Relaxed structures from a DFT study of Cd on Si's site at the 90° Shockley partial in Si (Fd-3m)

They can include metastable forms and reference structures, such as a clean host or a free molecule. Learned potentials proposed many of the starting structures, and made any amorphous part.

The defect in the dipole's cell (CdSi575, charge -1, net moment 1 μB), relaxed in r2SCAN:
576
Lattice="18.8602 -18.9094 0.0129 21.0645 18.9094 -0.0214 0 0 15.3992" pbc="T T T"
Si 19.655 -16.152 0.014
Si 21.84 -15.349 0.018
Si 15.069 -12.995 0.026
Si 21.741 -12.992 0.014
Si 17.29 -12.203 0.018
Si 23.925 -12.162 0.013
Si 17.265 -9.836 0.015
Si 23.9 -9.821 0.009
Si 19.489 -9.053 0.011
Si 19.519 -6.692 0.012
Si 26.128 -6.701 0.002
Si 8.258 -5.88 0.01
Si 15.071 -5.894 0.006
Si 21.746 -5.904 0.008
Si 28.34 -5.934 0.024
Si 28.385 -3.589 0.035
Si 15.168 -3.529 0.004
Si 21.848 -3.545 0.008
Si 3.682 -2.76 0.019
Si 17.441 -2.756 0.005
Si 24.08 -2.758 0
Si 17.737 -0.407 0.013
Si 1.089 0.393 0.027
Si 19.974 0.396 -0.004
Si 20.255 2.746 0.007
Si 7.344 2.79 0.001
Si 13.744 2.893 0.018
Si 22.503 3.54 0.007
Si 15.953 3.604 0.008
Si 29.371 5.818 0.034
Si 16.016 5.939 0.011
Si 22.617 5.899 0.005
Si 18.227 6.708 0.004
Si 24.862 6.673 0.009
Si 31.61 6.685 0.017
Si 24.894 9.041 0.004
Si 11.645 9.061 -0.008
Si 18.249 9.054 0.006
Si 13.85 9.824 0.027
Si 20.459 9.843 -0.001
Si 27.13 9.825 0.016
Si 20.425 12.197 -0.005
Si 27.104 12.201 0.002
Si 16.021 12.94 -0.009
Si 22.633 12.99 -0.005
Si 22.54 15.349 -0.008
Si 18.119 16.106 -0.013
Si 3.353 -0.401 0.08
Si 7.632 0.427 0.071
Si 29.277 3.412 0.061
Si 13.827 12.156 0.06
Si 30.598 -2.846 0.163
Si 13.349 0.612 0.264
Si 31.129 -0.6 0.681
Si 11.135 0.616 1.255
Si 33.352 -0.59 1.654
Si 11.719 -3.425 1.807
Si 10.58 2.867 1.76
Si 16.349 -16.155 1.934
Si 18.542 -15.35 1.943
Si 18.424 -12.992 1.938
Si 25.027 -12.96 1.923
Si 13.889 -12.212 1.939
Si 20.63 -12.202 1.937
Si 13.916 -9.837 1.931
Si 20.596 -9.847 1.934
Si 27.189 -9.82 1.908
Si 29.406 -9.096 1.927
Si 9.431 -9.034 1.945
Si 16.146 -9.039 1.94
Si 22.802 -9.05 1.935
Si 29.402 -6.777 1.935
Si 16.177 -6.671 1.942
Si 22.826 -6.702 1.933
Si 9.432 -6.633 1.932
Si 18.42 -5.898 1.938
Si 25.039 -5.926 1.927
Si 11.686 -5.823 1.87
Si 25.118 -3.58 1.928
Si 4.835 -3.537 1.949
Si 18.521 -3.538 1.941
Si 33.749 -2.885 1.928
Si 14.056 -2.701 1.909
Si 20.77 -2.75 1.932
Si 27.558 -0.479 1.886
Si 21.044 -0.399 1.915
Si 23.313 0.388 1.866
Si 37.719 0.39 1.91
Si 23.612 2.738 1.921
Si 4.084 2.759 1.933
Si 16.965 2.754 1.938
Cd 32.617 3.354 1.885
Si 19.19 3.544 1.935
Si 25.901 3.485 1.919
Si 6.233 3.607 1.905
Si 12.713 3.729 1.923
Si 19.297 5.899 1.931
Si 25.988 5.863 1.924
Si 32.722 5.908 1.935
Si 12.736 6.036 1.932
Si 14.951 6.737 1.936
Si 21.522 6.693 1.93
Si 8.344 6.767 1.863
Si 28.268 9.027 1.94
Si 14.955 9.064 1.947
Si 21.557 9.053 1.928
Si 17.154 9.845 1.931
Si 23.782 9.841 1.928
Si 17.118 12.187 1.928
Si 23.757 12.206 1.925
Si 19.315 12.975 1.924
Si 25.98 13.006 1.927
Si 19.222 15.32 1.915
Si 21.402 16.137 1.916
Si 21.089 18.497 1.924
Si 31.594 -6.009 2.022
Si 27.326 -2.82 1.958
Si 7.058 -2.705 1.957
Si 14.529 -0.374 2.01
Si 4.483 0.412 2
Si 16.746 0.4 1.962
Si 28.25 6.625 1.963
Si 31.577 -3.685 2.092
Si 6.794 -0.34 2.107
Si 30.216 2.563 2.05
Si 29.72 0.293 2.314
Si 11.234 -0.343 3.463
Si 34.296 0.31 3.682
Si 9.472 3.683 3.695
Si 15.063 -13.005 3.847
Si 26.09 -9.073 3.841
Si 12.775 -9.026 3.846
Si 12.793 -6.629 3.827
Si 10.659 -2.649 3.755
Si 24.282 -0.41 3.831
Si 36.589 -0.441 3.786
Si 1.109 0.401 3.845
Si 26.495 0.363 3.783
Si 13.686 2.781 3.828
Si 22.516 3.537 3.849
Si 36.266 3.535 3.847
Si 9.452 6.007 3.765
Si 24.876 6.679 3.847
Si 31.602 6.687 3.848
Si 24.911 9.056 3.848
Si 27.147 12.25 3.849
Si 22.623 12.98 3.848
Si 22.522 15.337 3.842
Si 18.12 16.127 3.837
Si 19.662 -16.148 3.869
Si 21.844 -15.344 3.87
Si 21.737 -12.993 3.862
Si 17.287 -12.214 3.86
Si 23.928 -12.196 3.858
Si 23.891 -9.854 3.856
Si 10.533 -9.839 3.886
Si 17.266 -9.847 3.858
Si 19.489 -9.061 3.859
Si 19.521 -6.701 3.858
Si 26.091 -6.747 3.852
Si 28.306 -6.045 3.856
Si 15.055 -5.867 3.865
Si 21.744 -5.908 3.858
Si 8.321 -5.8 3.866
Si 28.324 -3.74 3.865
Si 21.844 -3.553 3.855
Si 34.819 -3.611 3.876
Si 15.127 -3.491 3.871
Si 8.309 -3.387 3.855
Si 3.657 -2.769 3.865
Si 24.068 -2.765 3.851
Si 17.42 -2.742 3.868
Si 3.339 -0.409 3.87
Si 17.721 -0.394 3.923
Si 13.43 0.425 3.902
Si 19.992 0.394 3.874
Si 34.115 2.644 3.897
Si 20.267 2.746 3.857
Si 26.936 2.7 3.906
Si 7.299 2.892 3.857
Si 15.901 3.553 3.858
Si 29.361 5.814 3.911
Si 15.993 5.904 3.861
Si 22.628 5.9 3.85
Si 18.209 6.686 3.854
Si 11.644 6.773 3.853
Si 18.238 9.036 3.852
Si 11.64 9.092 3.86
Si 13.858 9.816 3.879
Si 20.448 9.832 3.854
Si 27.151 9.857 3.857
Si 13.842 12.138 3.91
Si 20.417 12.186 3.851
Si 16.02 12.956 3.862
Si 30.459 -2.877 4.028
Si 29.248 3.407 3.981
Si 7.706 0.602 4.124
Si 29.89 -0.631 4.526
Si 9.909 0.607 5.125
Si 27.683 -0.623 5.527
Si 10.449 2.851 5.627
Si 11.71 -3.433 5.741
Si 33.414 -0.437 5.707
Si 37.709 0.393 5.703
Si 32.859 3.507 5.75
Si 8.359 6.747 5.715
Si 21.111 18.506 5.744
Si 16.343 -16.153 5.794
Si 18.541 -15.355 5.801
Si 18.418 -12.996 5.789
Si 25.025 -12.945 5.797
Si 13.941 -12.21 5.778
Si 20.625 -12.207 5.789
Si 20.59 -9.852 5.787
Si 13.913 -9.833 5.768
Si 27.196 -9.831 5.761
Si 16.149 -9.051 5.781
Si 22.797 -9.062 5.781
Si 29.401 -9.068 5.796
Si 9.421 -9.022 5.803
Si 16.179 -6.683 5.779
Si 22.816 -6.716 5.783
Si 29.397 -6.747 5.804
Si 9.428 -6.63 5.797
Si 31.602 -6.007 5.845
Si 18.423 -5.908 5.782
Si 25.026 -5.948 5.777
Si 11.68 -5.829 5.766
Si 4.82 -3.554 5.782
Si 25.085 -3.613 5.78
Si 18.529 -3.549 5.781
Si 27.293 -2.904 5.771
Si 20.777 -2.755 5.782
Si 33.7 -2.8 5.782
Si 7.027 -2.708 5.772
Si 14.017 -2.694 5.82
Si 21.056 -0.405 5.795
Si 4.321 0.406 5.822
Si 16.587 0.406 5.847
Si 23.292 0.398 5.778
Si 16.952 2.748 5.786
Si 23.573 2.749 5.795
Si 4.087 2.771 5.784
Si 19.186 3.537 5.779
Si 25.835 3.524 5.8
Si 6.242 3.629 5.801
Si 12.66 3.584 5.754
Si 12.704 5.928 5.763
Si 19.295 5.896 5.779
Si 25.97 5.89 5.785
Si 32.78 5.886 5.754
Si 14.916 6.695 5.786
Si 21.524 6.684 5.777
Si 28.232 6.658 5.804
Si 14.938 9.035 5.8
Si 21.557 9.044 5.776
Si 28.258 9.047 5.79
Si 17.145 9.815 5.777
Si 23.782 9.83 5.775
Si 17.121 12.157 5.773
Si 23.752 12.195 5.77
Si 19.308 12.98 5.774
Si 25.973 12.991 5.772
Si 19.22 15.336 5.769
Si 21.407 16.143 5.767
Si 31.576 -3.686 5.898
Si 6.529 -0.374 5.884
Si 14.265 -0.334 5.948
Si 30.625 2.678 5.861
Si 31.225 0.37 6.157
Si 9.815 -0.373 7.309
Si 26.773 0.328 7.542
Si 10.408 -2.681 7.598
Si 24.45 -0.413 7.643
Si 34.516 0.373 7.593
Si 9.471 3.676 7.587
Si 9.444 5.998 7.642
Si 19.661 -16.15 7.725
Si 21.845 -15.347 7.723
Si 15.071 -12.997 7.711
Si 21.743 -12.99 7.714
Si 17.294 -12.205 7.716
Si 23.927 -12.161 7.713
Si 10.547 -9.867 7.716
Si 17.262 -9.839 7.712
Si 23.902 -9.82 7.709
Si 12.785 -9.056 7.697
Si 19.488 -9.054 7.712
Si 26.109 -9.039 7.687
Si 12.813 -6.67 7.676
Si 19.519 -6.694 7.712
Si 26.129 -6.7 7.702
Si 8.256 -5.875 7.718
Si 15.069 -5.899 7.706
Si 21.747 -5.904 7.709
Si 28.342 -5.933 7.724
Si 28.385 -3.588 7.732
Si 34.806 -3.635 7.683
Si 8.183 -3.505 7.703
Si 15.166 -3.532 7.705
Si 21.851 -3.545 7.71
Si 3.681 -2.759 7.721
Si 17.439 -2.758 7.706
Si 24.086 -2.756 7.703
Si 17.734 -0.409 7.715
Si 36.727 -0.41 7.658
Si 1.089 0.395 7.73
Si 19.971 0.395 7.699
Si 20.248 2.745 7.713
Si 27.022 2.691 7.666
Si 34.013 2.708 7.698
Si 7.348 2.791 7.7
Si 13.743 2.894 7.717
Si 29.339 3.427 7.738
Si 22.494 3.54 7.717
Si 36.228 3.547 7.693
Si 15.95 3.605 7.707
Si 29.364 5.825 7.719
Si 16.015 5.94 7.71
Si 22.617 5.898 7.708
Si 31.614 6.637 7.693
Si 11.648 6.74 7.684
Si 18.226 6.709 7.704
Si 24.863 6.675 7.711
Si 24.893 9.042 7.707
Si 11.646 9.061 7.692
Si 18.248 9.055 7.705
Si 13.851 9.825 7.727
Si 20.457 9.845 7.7
Si 27.129 9.824 7.717
Si 20.423 12.2 7.698
Si 27.103 12.201 7.703
Si 16.022 12.94 7.689
Si 22.632 12.992 7.696
Si 22.538 15.351 7.694
Si 18.103 16.133 7.686
Si 3.353 -0.4 7.782
Si 7.633 0.429 7.771
Si 13.827 12.157 7.76
Si 30.599 -2.854 7.857
Si 13.348 0.612 7.963
Si 31.137 -0.606 8.352
Si 11.135 0.616 8.955
Si 33.343 -0.602 9.358
Si 11.718 -3.426 9.507
Si 10.581 2.867 9.46
Si 16.323 -16.147 9.638
Si 18.528 -15.347 9.641
Si 18.425 -12.99 9.638
Si 25.029 -12.958 9.623
Si 13.898 -12.261 9.639
Si 20.632 -12.199 9.637
Si 13.892 -9.867 9.631
Si 20.599 -9.843 9.633
Si 27.19 -9.819 9.608
Si 16.132 -9.066 9.64
Si 29.408 -9.095 9.627
Si 9.434 -9.047 9.646
Si 22.807 -9.043 9.635
Si 29.403 -6.776 9.635
Si 16.166 -6.689 9.642
Si 22.836 -6.693 9.633
Si 9.434 -6.64 9.632
Si 18.412 -5.91 9.638
Si 25.051 -5.91 9.627
Si 11.686 -5.826 9.57
Si 25.141 -3.559 9.629
Si 4.835 -3.537 9.649
Si 18.516 -3.546 9.641
Si 33.748 -2.894 9.627
Si 20.767 -2.754 9.632
Si 14.055 -2.703 9.609
Si 21.043 -0.402 9.615
Si 27.613 -0.429 9.587
Si 23.315 0.386 9.566
Si 37.709 0.401 9.612
Si 23.619 2.736 9.621
Si 4.095 2.762 9.632
Si 16.958 2.754 9.638
Si 32.734 3.384 9.627
Si 19.18 3.545 9.635
Si 25.918 3.484 9.619
Si 6.242 3.609 9.604
Si 12.713 3.73 9.622
Si 32.719 5.8 9.624
Si 19.295 5.9 9.631
Si 25.992 5.862 9.624
Si 12.736 6.036 9.632
Si 14.95 6.738 9.636
Si 21.521 6.694 9.63
Si 8.346 6.768 9.563
Si 28.269 9.023 9.64
Si 14.955 9.065 9.647
Si 21.556 9.053 9.628
Si 17.154 9.845 9.63
Si 23.78 9.843 9.628
Si 17.118 12.187 9.627
Si 23.756 12.208 9.624
Si 19.31 12.987 9.622
Si 25.979 13.006 9.627
Si 19.209 15.338 9.614
Si 21.396 16.141 9.615
Si 21.083 18.501 9.624
Si 31.595 -6.008 9.722
Si 27.358 -2.787 9.659
Si 7.056 -2.7 9.657
Si 14.526 -0.375 9.71
Si 4.486 0.414 9.7
Si 16.742 0.4 9.662
Si 30.382 2.646 9.734
Si 28.256 6.622 9.663
Si 31.573 -3.683 9.793
Si 6.795 -0.336 9.807
Si 29.813 0.336 10.024
Si 11.233 -0.342 11.162
Si 34.251 0.336 11.381
Si 9.474 3.684 11.396
Si 26.092 -9.07 11.54
Si 12.776 -9.036 11.55
Si 12.791 -6.635 11.526
Si 24.075 -2.761 11.549
Si 10.658 -2.648 11.453
Si 24.294 -0.407 11.526
Si 36.568 -0.417 11.485
Si 1.111 0.402 11.541
Si 26.513 0.368 11.479
Si 33.984 2.703 11.532
Si 13.683 2.782 11.529
Si 22.51 3.537 11.54
Si 36.215 3.527 11.54
Si 22.629 5.9 11.548
Si 9.453 6.008 11.465
Si 24.878 6.679 11.546
Si 24.911 9.056 11.545
Si 20.415 12.188 11.545
Si 27.147 12.249 11.547
Si 22.621 12.982 11.546
Si 22.52 15.338 11.539
Si 18.107 16.143 11.539
Si 19.672 -16.146 11.556
Si 21.851 -15.341 11.562
Si 15.065 -13.014 11.562
Si 21.739 -12.991 11.562
Si 17.289 -12.217 11.562
Si 23.93 -12.193 11.557
Si 10.547 -9.875 11.569
Si 17.263 -9.852 11.56
Si 23.894 -9.851 11.555
Si 19.488 -9.063 11.559
Si 19.521 -6.703 11.557
Si 26.095 -6.742 11.551
Si 28.31 -6.04 11.556
Si 15.053 -5.873 11.565
Si 21.745 -5.907 11.556
Si 8.32 -5.796 11.56
Si 28.332 -3.732 11.566
Si 21.848 -3.552 11.553
Si 34.816 -3.616 11.576
Si 15.125 -3.495 11.57
Si 8.308 -3.384 11.551
Si 3.656 -2.769 11.563
Si 17.418 -2.745 11.567
Si 3.34 -0.408 11.567
Si 17.719 -0.396 11.621
Si 13.429 0.425 11.601
Si 19.989 0.394 11.571
Si 20.262 2.746 11.552
Si 26.987 2.696 11.583
Si 7.302 2.893 11.558
Si 15.898 3.553 11.559
Si 29.36 5.816 11.623
Si 15.992 5.905 11.56
Si 31.615 6.624 11.571
Si 18.207 6.687 11.554
Si 11.645 6.773 11.553
Si 18.237 9.037 11.552
Si 11.64 9.092 11.56
Si 13.857 9.816 11.579
Si 20.446 9.833 11.551
Si 27.151 9.855 11.556
Si 13.841 12.138 11.611
Si 16.021 12.953 11.561
Si 30.465 -2.868 11.731
Si 29.334 3.416 11.696
Si 7.707 0.603 11.824
Si 29.911 -0.614 12.241
Si 9.909 0.607 12.825
Si 27.691 -0.616 13.228
Si 10.448 2.851 13.329
Si 11.709 -3.434 13.438
Si 33.411 -0.453 13.409
Si 37.711 0.391 13.401
Si 8.358 6.746 13.414
Si 21.112 18.505 13.438
Si 16.352 -16.152 13.47
Si 18.547 -15.354 13.475
Si 18.418 -12.996 13.491
Si 25.025 -12.945 13.496
Si 13.942 -12.21 13.49
Si 20.626 -12.206 13.488
Si 20.591 -9.851 13.486
Si 13.914 -9.833 13.474
Si 27.195 -9.831 13.46
Si 16.15 -9.05 13.483
Si 22.798 -9.06 13.48
Si 29.4 -9.068 13.495
Si 9.423 -9.027 13.482
Si 16.18 -6.683 13.479
Si 22.818 -6.714 13.482
Si 29.396 -6.748 13.504
Si 9.428 -6.633 13.479
Si 31.599 -6.006 13.546
Si 18.424 -5.908 13.481
Si 25.028 -5.945 13.476
Si 11.68 -5.83 13.463
Si 4.82 -3.554 13.479
Si 25.089 -3.61 13.479
Si 18.529 -3.549 13.479
Si 27.299 -2.899 13.471
Si 20.778 -2.754 13.478
Si 33.699 -2.809 13.48
Si 7.027 -2.708 13.47
Si 14.017 -2.695 13.518
Si 21.057 -0.405 13.489
Si 4.321 0.406 13.52
Si 16.587 0.406 13.546
Si 23.293 0.398 13.47
Si 16.952 2.748 13.485
Si 23.579 2.749 13.473
Si 4.087 2.771 13.48
Si 19.186 3.537 13.477
Si 25.844 3.522 13.471
Si 32.88 3.498 13.519
Si 6.241 3.629 13.5
Si 12.659 3.583 13.456
Si 12.704 5.928 13.463
Si 19.295 5.896 13.477
Si 25.973 5.888 13.481
Si 32.786 5.878 13.504
Si 14.916 6.695 13.486
Si 21.524 6.684 13.474
Si 28.235 6.656 13.522
Si 14.937 9.034 13.501
Si 21.557 9.044 13.473
Si 28.259 9.045 13.488
Si 17.145 9.815 13.478
Si 23.783 9.829 13.473
Si 17.121 12.156 13.473
Si 23.752 12.195 13.468
Si 19.309 12.978 13.468
Si 25.973 12.99 13.47
Si 19.222 15.331 13.459
Si 21.407 16.142 13.465
Si 31.572 -3.686 13.604
Si 6.529 -0.374 13.582
Si 14.264 -0.334 13.647
Si 30.639 2.681 13.623
Si 31.233 0.371 13.892
Si 9.815 -0.374 15.009
Si 26.758 0.326 15.241
Si 10.408 -2.682 15.296
Si 24.441 -0.415 15.337
Si 34.565 0.325 15.269
Si 26.986 2.693 15.35
Si 9.468 3.675 15.287
Si 9.443 5.998 15.342
Si 10.536 -9.84 15.4
Si 12.783 -9.048 15.4
Si 26.107 -9.04 15.386
Si 12.814 -6.665 15.374
Si 34.81 -3.635 15.385
Si 8.184 -3.509 15.398
Si 36.756 -0.45 15.355
Si 34.156 2.633 15.356
Si 36.286 3.547 15.374
Si 11.647 6.739 15.383
